DFT results

Fe3PtB2 (Amm2) by r2SCAN+rVV10 -> max. atomic moment 2.99 Bohr magnetons, magnetic polarization J 0.00 T, absolute spin polarisation at the Fermi level 0.00 %, lowest energy among non-FM spin configurations, referenced to FM -28 meV per magnetic atom